DFT results

YN (P63/mmc, no. 194), carbon substituting for nitrogen (C(N)), 1/24 substitution; AM05 (remark: doubtful: it includes the strain energy of another functional's geometry); substitution energy: 4.62 eV
Hf6O (P-31c, no. 163), carbon substituting for oxygen (C(O)), 1/6 substitution; r2SCAN+rVV10 (remark: doubtful: it includes the strain energy of another functional's geometry); substitution energy: 4.02 eV
Ti3SeS2 (P-6m2, no. 187), manganese substituting for titanium (Mn(Ti)) (next to 3 S and 3 Se), 1/12 substitution; MACE-MPA-0 (machine-learned potential); substitution energy: 1.96 eV
CdO (P42/mnm, no. 136), fluorine substituting for oxygen (F(O)), 1/16 substitution; PBEsol+D3 (remark: doubtful: it includes the strain energy of another functional's geometry); substitution energy: -1.26 eV
Zn2SiO4 (I-42d), Sb substituting for Zn, 1 in 8; PBEsol (remark: doubtful: it includes the strain energy of another functional's geometry); substitution energy: 3.53 eV
PbSiGe2 (R3m), Bi substituting for Pb, 1 in 7; SCAN (remark: doubtful: it includes the strain energy of another functional's geometry); substitution energy: 0.30 eV
TiNbSi4 (F222, no. 22), zirconium substituting for titanium (Zr(Ti)), 1/6 substitution; PBEsol; substitution energy: 0.16 eV
Ba2SrTi3O9 (P4mm, no. 99), gallium substituting for titanium (Ga(Ti)) (site 2 of 3), 1/6 substitution; PBE; substitution energy: 5.83 eV
In5GaP3As3 (P3m1, no. 156), germanium substituting for indium (Ge(In)) (site 4 of 5), 1/20 substitution; LDA; substitution energy: 0.98 eV
TiSnSSe3, phosphorus substituting for sulfur (P(S)) in a sheet, 1/6 substitution; PBE; substitution energy: 2.07 eV
GeSe2 (Fdd2, no. 43), gallium substituting for germanium (Ga(Ge)) (site 1 of 2), 1/12 substitution; revTPSS (remark: doubtful: it includes the strain energy of another functional's geometry); substitution energy: 0.03 eV
ordered Sn0.4Si0.6C (P3m1, no. 156), phosphorus substituting for carbon (P(C)) (site 5 of 5), 1/15 substitution; PBEsol (remark: doubtful: it includes the strain energy of another functional's geometry); substitution energy: 0.70 eV